Calculated properties

Formula; Symmetry; System; Method; Remark; E_form [eV]
ScGeNbO6; P42nm; neutral O vacancy (site 3 of 3), 36-atom cell, from the pure elements; vdW-DF; doubtful: it includes the strain energy of another functional's geometry; 3.96
Rh₃Bi₂S₂; I2₁3; neutral hydrogen interstitial (Hᵢ), 28-atom cell, from the pure elements; GGA-PBEsol; -; 0.47
TiTaB3; Cmcm; neutral B vacancy (site 3 of 3), 50-atom cell, from the pure elements; r2SCAN+SOC; doubtful: it includes the strain energy of another functional's geometry; 3.05
Ti₂Pd₉Ge; P4/mmm; neutral germanium vacancy (VGe), 48-atom cell, from the pure elements; PET-OMat-S (machine-learned potential); -; 1.66
Sr₂AgBi; Fm3̄m; neutral hydrogen interstitial (Hᵢ), 32-atom cell, from the pure elements; HSE06; doubtful: it includes the strain energy of another functional's geometry; 0.66
TaMo₃Se₄Te₄; Cm; neutral molybdenum vacancy (VMo) (site 1 of 3), 24-atom cell, from the pure elements; r²SCAN; doubtful: it includes the strain energy of another functional's geometry; 3.69
BaFeAl₃; Pm3̄m; neutral carbon interstitial (Cᵢ), 35-atom cell, from the pure elements; HSE06; doubtful: it includes the strain energy of another functional's geometry; 1.71
famatinite-type In₀.₂₅Ga₀.₇₅P; -; neutral phosphorus on the gallium site (PGa) (site 1 of 2), 32-atom cell, from the pure elements; optPBE-vdW; -; 2.60
Sn₃P₄; R3̄m; neutral phosphorus vacancy (VP) (site 2 of 2), 28-atom cell, Sn-rich; HSE06; doubtful: it includes the strain energy of another functional's geometry; 0.54
LaInAl; P31m; neutral aluminum self-interstitial (Alᵢ), 27-atom cell, from the pure elements; PET-OMat-S (machine-learned potential); doubtful: the cells may differ in a second way, such as a distortion that only some of them made, so their differences needn't come from the stated change; 0.62
Cu₃AsSe₄; Pmn2₁; neutral copper vacancy (VCu) (site 1 of 2), 32-atom cell, from the pure elements; GGA-PBEsol; -; 0.38
CsMg₂Zn₂As₃; Pmmm; neutral arsenic self-interstitial (Asᵢ), 32-atom cell, from the pure elements; r2SCAN+D3(BJ)-ATM; -; 2.02